Computed values

Within HSE06 on r²SCAN geometries, an O atom (bonded to 3 Ga at 1.84 to 1.91 Å) in amorphous Ga-Zn oxide (Ga:Zn = 1:1) (defect-free, quenched sample 3) (remark: such values missed their lab check; a learned potential made the glass) is found to have a quadrupole coupling C_Q of ¹⁷O of 5.78 MHz.
An O atom (bonded to 2 In and 2 Ga; to 1 In and 2 Ga without the defect; 2.71 Å from the defect) at interstitial H (charge -1; as H on metal; nearest metals In at 1.8 Å, In at 1.9 Å, Ga at 2.9 Å, Ga at 3.0 Å and Ga at 3.1 Å) in amorphous 3:2:1 indium-gallium-zinc oxide was studied in r2SCAN (remark: such values missed their lab check; a learned potential made the glass; usually not the lowest form at this charge; includes a lasting rearrangement of the glass), where its quadrupole coupling C_Q of ¹⁷O equals 2.22 MHz and its field-gradient asymmetry η equals 0.27.
An O atom (bonded to 4 In; to 3 In without the defect; 2.45 Å from the defect) at an O vacancy holding one H (charge +1; as H on metal; the missing O was bonded to 3 In and 1 Zn; nearest metals In at 1.9 Å, In at 2.3 Å, In at 2.3 Å, Zn at 2.7 Å and In at 3.3 Å) in amorphous In-Zn oxide (In:Zn = 2:1) was studied in r2SCAN (remark: such values missed their lab check; a learned potential made the glass), where its quadrupole coupling C_Q of ¹⁷O equals 3.44 MHz and its field-gradient asymmetry η equals 0.63.
An O atom (bonded to 2 Ga and 1 Zn at 1.82 to 1.95 Å) in amorphous 1:2:1 indium-gallium-zinc oxide (no defects, quench #7) was studied in HSE06 on r²SCAN geometries (remark: such values missed their lab check; a learned potential made the glass), where its quadrupole coupling C_Q of ¹⁷O equals -5.08 MHz.
Within r2SCAN, an O atom (bonded to 4 In at 2.12 to 2.23 Å) in amorphous 10:1:1 indium-gallium-zinc oxide (no defects, quench #5) (remark: such values missed their lab check; a learned potential made the glass; the sign means little, as η is near 1) is found to have a quadrupole coupling C_Q of ¹⁷O of -1.91 MHz and a field-gradient asymmetry η of 0.95.
Within LAK on r²SCAN geometries, an O atom (bonded to 3 Ga; 3.83 Å from the defect) at an O vacancy (charge +2; the missing O was bonded to 1 In and 2 Ga; nearest metals Ga at 1.9 Å, In at 2.2 Å, Ga at 2.3 Å, Ga at 3.2 Å and Ga at 3.3 Å) in amorphous In-Ga mixed oxide with a molar In-to-Ga ratio of 1:5 (remark: such values missed their lab check; a learned potential made the glass) is found to have a quadrupole coupling C_Q of ¹⁷O of 6.25 MHz.
Within HSE06 on r²SCAN geometries, an O atom (bonded to 3 In and 1 Ga at 1.86 to 2.45 Å) in amorphous In-Ga mixed oxide with a molar In-to-Ga ratio of 3:1 (no defects, quench #7) (remark: such values missed their lab check; a learned potential made the glass) is found to have a quadrupole coupling C_Q of ¹⁷O of 2.59 MHz.
An O atom (neighbours Ga at 1.81 Å (which has 4 O), Ga at 1.89 Å (5 O), Ga at 1.96 Å (5 O); 2.74 Å from the defect) at an O vacancy holding one H (charge +1; as H on metal; the missing O was bonded to 3 Ga; nearest metals Ga at 1.9 Å, Ga at 2.0 Å, Ga at 2.1 Å, Ga at 3.0 Å and Ga at 3.5 Å) in amorphous Ga-Zn mixed oxide with a molar Ga-to-Zn ratio of 5:1 was studied in HSE06 on r²SCAN geometries (remark: such values missed their lab check; a learned potential made the glass), where its quadrupole coupling C_Q of ¹⁷O equals 4.43 MHz and its field-gradient asymmetry η equals 0.33.
Within HSE06 on r²SCAN geometries, an O atom (bonded to 3 Ga; 3.75 Å from the defect) at an O vacancy (charge 0; the missing O was bonded to 3 Ga; nearest metals Ga at 1.5 Å, Ga at 1.7 Å, Ga at 2.5 Å, Ga at 3.3 Å and Ga at 3.5 Å) in amorphous In-Ga-Zn oxide (In:Ga:Zn = 1:4:1) (remark: such values missed their lab check; a learned potential made the glass) is found to have a quadrupole coupling C_Q of ¹⁷O of 6.43 MHz.
Within LAK on r²SCAN geometries, an O atom (bonded to 2 In and 2 Zn; to 1 In and 3 Zn without the defect; 1.90 Å from the defect) at an O vacancy with one H 3.6 Å away (charge -1; as H on metal; the missing O was bonded to 1 In and 3 Zn; the metals nearest to the vacant site are In at 2.0 Å, Zn at 2.1 Å, In at 2.4 Å, In at 2.6 Å and Zn at 3.1 Å) in amorphous In-Zn mixed oxide with a molar In-to-Zn ratio of 1:1 (remark: such values missed their lab check; a learned potential made the glass; it may ionize in a larger cell; metals trap two of the electrons, and in HSE06 such forms are almost never as stable as charge +1) is found to have a quadrupole coupling C_Q of ¹⁷O of 2.51 MHz.
An O atom (bonded to 3 In and 1 Zn; 3.23 Å from the defect) at an O vacancy holding one H (charge +1; as H on metal; the missing O was bonded to 1 In and 3 Zn; nearest metals Zn at 1.8 Å, Zn at 2.0 Å, In at 2.4 Å, Zn at 2.5 Å and Zn at 3.0 Å) in amorphous In-Zn mixed oxide with a molar In-to-Zn ratio of 1:3 was studied in r2SCAN (remark: such values missed their lab check; a learned potential made the glass; the sign means little, as η is near 1), where its quadrupole coupling C_Q of ¹⁷O equals -1.89 MHz and its field-gradient asymmetry η equals 0.97.
Within r2SCAN, an O atom (bonded to 1 In and 2 Ga at 1.86 to 2.08 Å) in amorphous 2:3:1 indium-gallium-zinc oxide (no defects, quench #6) (remark: such values missed their lab check; a learned potential made the glass) is found to have a quadrupole coupling C_Q of ¹⁷O of 5.42 MHz and a field-gradient asymmetry η of 0.36.
Within r2SCAN, an O atom (bonded to 3 In at 2.06 to 2.20 Å) in amorphous In-Zn oxide (In:Zn = 5:1) (defect-free, quenched sample 3) (remark: such values missed their lab check; a learned potential made the glass) is found to have a quadrupole coupling C_Q of ¹⁷O of 3.95 MHz and a field-gradient asymmetry η of 0.37.
An O atom (bonded to 1 In, 1 Ga and 2 Zn at 1.89 to 2.36 Å) in amorphous 2:1:2 indium-gallium-zinc oxide (no defects, quench #5) was studied in HSE06 on r²SCAN geometries (remark: such values missed their lab check; a learned potential made the glass), where its quadrupole coupling C_Q of ¹⁷O equals 3.02 MHz.
Within r2SCAN, an O atom (bonded to 1 Ga and 2 Zn; 3.94 Å from the defect) at interstitial H (charge -1; as a hydroxyl; nearest metals Ga at 2.3 Å, Zn at 2.6 Å, Zn at 2.7 Å, Ga at 2.7 Å and Ga at 3.4 Å) in amorphous Ga-Zn mixed oxide with a molar Ga-to-Zn ratio of 1:5 (remark: such values missed their lab check; a learned potential made the glass; metals trap two of the electrons, and in HSE06 such forms are almost never as stable as charge +1) is found to have a quadrupole coupling C_Q of ¹⁷O of 4.64 MHz and a field-gradient asymmetry η of 0.31.
Within r2SCAN, an O atom (bonded to 1 Ga and 3 Zn; 3.66 Å from the defect) at interstitial H (charge +1; as a hydroxyl; nearest metals Zn at 2.2 Å, Ga at 2.5 Å, Zn at 2.5 Å, Zn at 2.9 Å and Ga at 3.0 Å) in amorphous Ga-Zn mixed oxide with a molar Ga-to-Zn ratio of 1:2 (remark: such values missed their lab check; a learned potential made the glass; the sign means little, as η is near 1) is found to have a quadrupole coupling C_Q of ¹⁷O of -3.63 MHz and a field-gradient asymmetry η of 0.98.
An O atom (bonded to 1 In and 3 Zn; 3.06 Å from the defect) at an O vacancy holding one H (charge -1; as H on metal; the missing O was bonded to 4 Zn; nearest metals Zn at 1.7 Å, Zn at 1.8 Å, Zn at 2.3 Å, Zn at 3.2 Å and Zn at 3.4 Å) in amorphous In-Zn mixed oxide with a molar In-to-Zn ratio of 1:2 was studied in LAK on r²SCAN geometries (remark: such values missed their lab check; a learned potential made the glass; it may ionize in a larger cell; metals trap two of the electrons, and in HSE06 such forms are almost never as stable as charge +1; includes a lasting rearrangement of the glass), where its quadrupole coupling C_Q of ¹⁷O equals 2.28 MHz.
An O atom (bonded to 3 In and 1 Zn at 2.03 to 2.26 Å) in amorphous 3:1:1 indium-gallium-zinc oxide (no defects, quench #6) was studied in r2SCAN (remark: such values missed their lab check; a learned potential made the glass), where its quadrupole coupling C_Q of ¹⁷O equals 2.53 MHz and its field-gradient asymmetry η equals 0.61.
Within r2SCAN, an O atom (neighbours Ga at 1.83 Å (which has 4 O), Zn at 1.89 Å (3 O), In at 2.11 Å (5 O); 3.67 Å from the defect) at an O vacancy (charge +2; the missing O was bonded to 1 In and 2 Zn; nearest metals Zn at 2.0 Å, Zn at 2.4 Å, In at 2.7 Å, Ga at 3.1 Å and Ga at 3.5 Å) in amorphous 1:1:2 indium-gallium-zinc oxide (remark: such values missed their lab check; a learned potential made the glass) is found to have a quadrupole coupling C_Q of ¹⁷O of 5.37 MHz and a field-gradient asymmetry η of 0.36.
An O atom (bonded to 1 In and 2 Zn; to 1 In, 1 Ga and 2 Zn without the defect; 3.53 Å from the defect) at an O vacancy holding one H (charge -1; as H on metal; the missing O was bonded to 2 In and 1 Ga; nearest metals In at 1.9 Å, Ga at 1.9 Å, In at 2.4 Å, Zn at 2.6 Å and Zn at 3.3 Å) in amorphous In-Ga-Zn oxide (In:Ga:Zn = 2:1:3) was studied in HSE06 on r²SCAN geometries (remark: such values missed their lab check; a learned potential made the glass; it may ionize in a larger cell; metals trap two of the electrons, and in HSE06 such forms are almost never as stable as charge +1), where its quadrupole coupling C_Q of ¹⁷O equals -4.70 MHz.
Within HSE06 on r²SCAN geometries, an O atom (bonded to 3 Ga; 3.67 Å from the defect) at an O vacancy holding one H (charge -1; as H on metal; the missing O was bonded to 3 Ga; nearest metals Ga at 1.5 Å, Ga at 1.8 Å, Ga at 2.2 Å, Ga at 3.3 Å and Ga at 3.4 Å) in amorphous-phase Ga₂O₃ (remark: such values missed their lab check; a learned potential made the glass; metals trap two of the electrons) is found to have a quadrupole coupling C_Q of ¹⁷O of -5.76 MHz.
An O atom (bonded to 2 In and 1 Ga; 2.97 Å from the defect) at interstitial H (charge -1; as H on metal; nearest metals Zn at 1.7 Å, In at 1.9 Å, In at 2.2 Å, In at 2.8 Å and In at 3.2 Å) in amorphous 3:1:2 indium-gallium-zinc oxide was studied in LAK on r²SCAN geometries (remark: such values missed their lab check; a learned potential made the glass; usually not the lowest form at this charge), where its quadrupole coupling C_Q of ¹⁷O equals 3.74 MHz.
An O atom (bonded to 2 Ga and 1 Zn at 1.85 to 2.02 Å) (the lower in coupling of 2 such) in amorphous In-Ga-Zn oxide (In:Ga:Zn = 1:3:6) (defect-free, quenched sample 5) was studied in r2SCAN (remark: such values missed their lab check; a learned potential made the glass; the sign means little, as η is near 1), where its quadrupole coupling C_Q of ¹⁷O equals 3.22 MHz and its field-gradient asymmetry η equals 0.98.
Within r2SCAN, an O atom (bonded to 4 Zn; 3.14 Å from the defect) at an O vacancy (charge +2; the missing O was bonded to 2 In and 2 Zn; nearest metals In at 2.4 Å, In at 2.5 Å, Zn at 2.6 Å, Zn at 2.6 Å and Zn at 3.4 Å) in amorphous In-Zn mixed oxide with a molar In-to-Zn ratio of 1:5 (remark: such values missed their lab check; a learned potential made the glass) is found to have a quadrupole coupling C_Q of ¹⁷O of -2.34 MHz and a field-gradient asymmetry η of 0.56.